Calculated properties

cristobalite-like germanium diselenide (space group I-42d, No. 122), Mg(i) by DFT-HSE06 (remark: this charge state isn't settled) => nearest-neighbour Mg–Se distance, charge state -2 2.56 Å
amorphous In-Zn-O with In:Zn = 1:2, O atom (bonded to 1 In and 3 Zn at 1.93 to 2.47 Å), no defects, quench #4 by r²SCAN with semicore states (remark: such values missed their lab check; a learned potential made the glass) => oxygen-17 quadrupolar coupling C_Q -1.69 MHz
Pt(C3H4N2)2(H2O)2²⁺ (aq), square planar, singlet, ligand bound by 2 ring N, protonated at ring N ×2; ligand, in any protonation state: pyrazole by B3LYP-D4/C-PCM with no outer waters => length of the bond between Pt and the ring N of the ligand 1.987 Å, Pt–O(water) bond distance 2.080 Å
[Pb(C2H3O2)(OH)(H2O)](aq), roughly seesaw, singlet, ligand bound by 2 carboxyl O; ligand, in any protonation state: acetate by B3LYP-D4/C-PCM with no outer waters => minimum Pb–O_carboxyl bond distance 2.448 Å, maximum Pb–O(carboxyl) bond distance 2.672 Å, bond distance between lead and the hydroxyl oxygen 2.228 Å, Pb–O(water) bond distance 2.626 Å
bixbyite indium oxide (space group Ia-3, No. 206), Zr(In)-Zn(In) associate, charge +1, spin 1/2, on the In site with 6 O at a mean 2.19 Å and the In site with 6 O at a mean 2.19 Å, about C1 symmetry, nucleus: Zr with 6 O at 2.06 to 2.19 Å, part of the defect, 6.17 Å from the atom with the most spin by PBEsol on HSE06 geometries (remark: the isotropic part lacks core polarization) => ⁹¹Zr dipolar hyperfine term T (A∥ = a_iso + 2T) -0.21 MHz
V_O in a-Ga-Zn-O (Ga:Zn = 5:1), sample-averaged value by DD-PBE0 + transition-state theory with r²SCAN prefactors (remark: a learned potential made the glass; not checked against measurements) => log10 of the defect diffusion coefficient in cm²/s for charge state +2 at 100 °C -24.1
amorphous In-Ga-O with In:Ga = 3:1, O atom (bonded to 2 In and 1 Ga; 3.64 Å from the defect) at interstitial H (charge +1; as a hydroxyl; nearest metals In at 2.4 Å, In at 2.6 Å, Ga at 2.8 Å, In at 2.8 Å and In at 3.0 Å) by DFT-r2SCAN (remark: not checked against measurements; a learned potential made the glass; includes a lasting rearrangement of the glass; without the cell's charged background, about 0.2 eV higher per unit of positive charge; with the core hole its sign may differ) => initial-state oxygen 1s core-electron binding energy minus its mean value in the film without defects -0.11 eV, initial-state O 1s core-level binding energy shift relative to the same atom in the defect-free structure -0.05 eV
uncovered (111) face of rhodium, band of the bend of CH bonded to two C and Co (mixed with the C-C stretch of CH bonded to two C and Co; the 3rd highest in wavenumber of 6 such; 2 modes per cell) at the reacting site after the step CoCp(CO)2 → Co(C5H5)(CO)* + CO*, 1.0 nm² surface cell by rev-vdW-DF2 (remark: not checked against measurements; the product may have lower forms) => infrared intensity per cell for polarization perpendicular to the surface 0.8 km/mol
Zr(NMe2)4 adsorbed on hydroxylated monoclinic HfO2(001), with 7.6 bridging OH per nm², coverage 0.95 per nm², reacted: ZrC8H26N4 (with H2 from the surface, on O) by rev-vdW-DF2//r²SCAN+rVV10 (remark: not checked against measurements; other products may be lower) => reactive adsorption energy relative to the gas-phase molecule (negative = exothermic) -2.65 eV
(101)-oriented alpha-cristobalite SiO2 with 4.9 Q3 Si-OH surface sites per nm², band of the O-H stretch of OH bonded to Hf (one mode per cell) at the reacting site after the step Hf-O-H* + TiCl4 → Hf-O-TiCl3* + HCl (earlier: HfCl4 binds at O-H and loses Cl as HCl, then H2O replaces the grafted group's Cl with OH, releasing HCl (three times)), 1.6 nm² surface cell by DFT-PBEsol (remark: not checked against measurements; the product may have lower forms) => infrared intensity per cell for polarization perpendicular to the surface 34 km/mol
Ru(cymene)(chd)* → Ru(cyclo[C(CH(CH3)2)CHCHC(CH2)CHCH])(chd)* + H* on Ru(0001) with 5.7 CO/nm² preadsorbed, 1.59 nm² cell, chd: 1,3-cyclohexadiene, cymene: p-cymene by optB88-vdW//rev-vdW-DF2 (remark: the same calculation in rev-vdW-DF2 missed its lab check on clean surfaces' barriers) => activation energy from the adsorbed reactant 0.66 eV, ΔEa,app (covered − clean), with gas-phase reference states -0.06 eV
polar orthorhombic (Pca21) ZrO2 with Al on 6.25% of the cation sites and H on 3.12% of the anion sites, stress-free, one quasi-random Zr30Al2O62H2 cell, uniform polarization reversal with the polar and spacer layers swapping roles by DFT-PBEsol (remark: the same calculation in r2SCAN+rVV10 missed its lab check; real films switch at far lower fields) => intrinsic Ec from the steepest slope of the path (forward) 8.2 MV/cm, ideal coercive field from the steepest point of the switching energy profile, backward 4.1 MV/cm
gaseous GeCl4(NH3), name: amminetetrachlorogermanium by binary-encounter-Bethe (BEB) theory on G0W0 levels//ωB97X-D3(BJ) (remark: not checked against measurements) => kiz (Maxwellian, Te = 2 eV) 3.9e-16 m³/s, kiz (Maxwellian, Te = 3 eV) 3.7e-15 m³/s, kiz (Maxwellian, Te = 5 eV) 2.7e-14 m³/s, kiz (Maxwellian, Te = 10 eV) 1.4e-13 m³/s
bismuth- and potassium-codoped perovskite BaZrO3, 1 Bi and 1 K for Ba per 8 formula units, min-energy config. found, stress = 0, SG Pm, axes apc ≤ bpc ≤ cpc by r²SCAN+rVV10 (remark: not checked against measurements) => unit-cell dimension a 4.166 Å, unit-cell edge length b 4.191 Å, unit cell parameter c 4.199 Å, volume per formula unit 73.31 Å^3, mean interoctahedral B–X–B bond angle 170.7 °, largest cell-angle deviation Δθ_max from 90° 0.3 °
a-HfO2 on a-SiO2, Hf atom (bonded to 4 O at 1.95 to 2.09 Å and 2 F at 2.11 to 2.24 Å; bonded to the added F; 0.6 Å into the amorphous HfO2 from the interface) at an O vacancy with added 2 F (charge 0; 0.8 Å into the amorphous HfO2 from the interface) in a stack by PBEsol ΔSCF on HSE06 geometries (remark: atoms' shifts narrowly missed their lab check; one small model of the interface; includes a wider rearrangement of the stack; the frozen core made Hf's shifts 21% too large in test molecules) => EB(Hf 4f, with defect) − EB(Hf 4f, same atom without defect) 0.59 eV, initial-state Hf 4f binding energy shift relative to the same atom in the defect-free structure 0.51 eV, final-state contribution to the Hf 4f core-level shift relative to the same atom without the defect 0.08 eV
borosilicate glass with four B to 15 Si (modelled as Si30B8O72), reaction Si-O + HCl → Si-Cl + H-O of one molecule with one Si-O bond, at one 1.62 Å bond picked as typical, with the attacked Si bonded to 4 O, and the leaving O to 2 Si at an angle of 151° to the bond by r²SCAN on r²SCAN+rVV10 geometries (remark: the same calculation in r2SCAN+rVV10 missed its lab check on reaction energies; the glass is a bond-switching model) => reaction energy relative to the gas-phase molecule and the pristine glass (negative = exothermic) 1.42 eV